DFT results

GaAl₂As₃ (I-4m2) ((110) biaxial strain, ε = +1.2%) was studied in GLLB-SC, where its calculated minimum direct energy gap equals 2.044 eV.
Within DFT-PBEsol, Ag₂HgSiSe₄ (Pmn2₁) (remark: doubtful: the gap is so narrow that the bands may be crossed or inverted) is found to have a calculated minimum direct energy gap of 0.017 eV.
Within r²SCAN+SOC, FeHCl₆ (C2/m) (at 2 GPa) is found to have a largest local magnetic moment (spin contribution) of 2.563 Bohr magnetons and a highest atom-resolved orbital moment mL in absolute value of 0.024 Bohr magnetons.
Fe₂AlGa₃ (C2) was studied in SevenNet-0 (machine-learned potential) (remark: doubtful: it relaxed to a cell whose proportions differ from the given one's by over 8%), where its bulk modulus K equals 120 GPa.
Within DFT (r2SCAN), Ga₃Al₂N₅ (I-4m2) (at 4 GPa) is found to have a volume change of -1.872 %.
HfRuCoGa (F-43m) was studied in revTPSS, where its N(E) within ~0.2 eV of EF equals 0.116 states/eV per atom.
Hf₃Zr₅S₄ (Cm) was studied in DFT-PBEsol, where its N(E) within ~0.4 eV of EF equals 0.476 states/eV per atom, its polycrystalline shear modulus in the Voigt-Reuss-Hill approximation equals 53.10 GPa, its Young's modulus E in the Hill approximation equals 140.8 GPa, its highest Gamma-point phonon wavenumber of the calculated cell equals 380.7 cm^-1, its E_mix (ref. Zr₂S and Hf₂S, both P-3m1) equals 1.024 meV per atom and its Poisson's ratio (Voigt–Reuss–Hill average) equals 0.325.
Within rSCAN, Ti₂VC₂Si (P6₃mc) is found to have a formation energy of -0.86 eV/atom.
Within DFT-PBEsol, BaLaPt₂Bi₂ (P-3m1) (remark: without LO-TO splitting) is found to have an ω_max(Γ) of 142 cm^-1.
K₄SSe (P4/mmm) was studied in PBEsol+D3(BJ), where its formation energy equals -1.17 eV/atom.
Within hybrid DFT (HSE06), Au2SnCuIn2 (P-4m2) is found to have a formation energy of -0.09 eV/atom.
černýite (Cu₂CdSnS₄) (at 3 GPa) was studied in DFT (LDA) (remark: without LO-TO splitting), where its ω_max(Γ) equals 362 cm^-1.
Within r²SCAN+SOC, W₂Ge₃ (I4/mmm) is found to have a V/N of 15.1 Å^3/atom.
Within DFT (r2SCAN), La₂PtGe₃ (Pmm2) is found to have a cell length a of 4.309 Å, a unit-cell edge length b of 4.427 Å, a unit-cell edge length c of 7.330 Å, a ρ of 8.202 g/cc, a mean NN distance of 2.723 Å and a mean separation ⟨d⟩ between germanium and its 3 closest neighbors of 2.509 Å.
Within DFT (r2SCAN), CsKSb₂SSe₃ (P1) (under biaxial strain of -2.25% in the (001) plane, other dimensions fixed) (remark: without LO-TO splitting) is found to have an ω_max(Γ) of 323 cm^-1.
InSbGeSe₄ (R3m) was studied in rVV10 (remark: without LO-TO splitting), where its ω_max(Γ) equals 194 cm^-1.